monoclinic HfO2 [P21/c], Y on Hf's site next to interstitial Cu, charge 0, atom: Y with 7 O at 2.17 to 2.33 Å, part of the defect
functional: r2SCAN ΔSCF
remark: such values missed their lab check, which had only other elements
core-level Y 3d binding-energy shift (relative to Y on Hf's site at charge -1): 0.36 eV
initial-state part of the Y 3d shift (relative to Y on Hf's site at charge -1): 0.38 eV
final-state (screening) part of the Y 3d shift (relative to Y on Hf's site at charge -1): -0.02 eV

cubic yttria, calcium at the yttrium position (Ca_Y), charge -1, on the Y site with 6 O at 2.28 Å, atom: Y with 6 O at 2.22 to 2.36 Å, 3.5 Å from the defect
functional: PBEsol ΔSCF on r2SCAN geometries
remark: such values missed their lab check, which had only other elements
core-level Y 3d binding-energy shift (relative to the same site in the perfect crystal): -0.35 eV
core-level Y 3d binding-energy shift (relative to the mean over Y's sites in the perfect crystal): -0.37 eV

HfZrO4 [Pc], Y on Hf's site next to a vacancy of O, polar orthorhombic phase, Hf and Zr in alternate (001) planes, charge -1, on the O site with 2 Hf at 2.12 to 2.24 Å and 2 Zr at 2.15 to 2.26 Å, atom: Y with 7 O at 2.17 to 3.03 Å, part of the defect
functional: r2SCAN ΔSCF
remark: such values missed their lab check, which had only other elements
core-level Y 3d binding-energy shift (relative to Y on Hf's site at charge -1): -0.29 eV
initial-state part of the Y 3d shift (relative to Y on Hf's site at charge -1): 0.11 eV
final-state (screening) part of the Y 3d shift (relative to Y on Hf's site at charge -1): -0.40 eV

alpha-aluminum oxide [#167], complex of yttrium at the aluminum position and fluorine at the oxygen position (Y_Al–F_O), charge -1, atom: Y with 6 O at 2.11 to 3.01 Å and 1 F at 2.14 Å, part of the defect
functional: PBEsol ΔSCF on r2SCAN geometries
remark: such values missed their lab check, which had only other elements
core-level Y 3d binding-energy shift (relative to Y on Al's site at charge 0): -1.13 eV